PET-MAD, on structures that it relaxed and DFT didn't run on TaPd₅Te₂ (I4/mmm, No. 139), (001)-oriented surface (remark: on (001), next to Te) finished: barrier to splitting gaseous H2S by a learned potential, which relaxed the structures = 1.61 eV, barrier to splitting adsorbed H2S by a learned potential, which relaxed the structures = 1.73 eV, transition-state energy for splitting H2S by a learned potential, which relaxed the structures = 1.61 eV